Calculations on substitutional Au on the Zr site (Au_Zr) in m-zirconia (charge 0, spin 1/2, about C1 symmetry, nucleus: Zr with 7 O at 2.08 to 2.18 Å, 2.08 Å from the atom with the most spin) with HSE06 hybrid DFT (remark: this charge is never the stable one; the isotropic part lacks core polarization) yield a b(⁹¹Zr) (axial hf coupling, A∥ = a + 2b) of -0.48 MHz.
Calculations on a pair made of substitutional W on the Hf site and substitutional Y on the Hf site (W_Hf–Y_Hf) in ordered Hf0.5Zr0.5O2 (Pc, #7) (polar orthorhombic phase, Hf and Zr in alternate (001) planes, charge 0, spin 1/2, about C1 symmetry, nucleus: Zr with 7 O at 2.03 to 2.27 Å, 3.49 Å from the atom with the most spin) with r2SCAN on HSE06 geometries (remark: hardly checked against measurements for such a metal; the isotropic part lacks core polarization; in a test radical the isotropic part was over 25% off the all-electron value) yield a b(⁹¹Zr) (axial hf coupling, A∥ = a + 2b) of 0.33 MHz.